Computed values

formula, space group, functional, result
ZnHg3Se4, Amm2, PBEsol, maximum zone-centre phonon frequency ω_max of the modelled cell 196.6 cm⁻¹; excess enthalpy over a mechanical mixture of P42/mnm HgSe and P42/mnm ZnSe 17.92 meV/atom
Ga4BiSb3, P-43m, PET-MAD-S 1.6 (machine-learned potential), maximum zone-centre phonon frequency ω_max of the modelled cell 213.5 cm⁻¹; excess enthalpy over a mechanical mixture of F4̄3m GaSb and F4̄3m GaBi 7.104 meV/atom
chalcopyrite AgAlS2, I-42d, r²SCAN+D3(BJ)-ATM, maximum zone-centre phonon frequency ω_max of the modelled cell 448.6 cm⁻¹
ZnBeSe₂, "I4̄2d, #122", PBEsol, maximum zone-centre phonon frequency ω_max of the modelled cell 524.2 cm⁻¹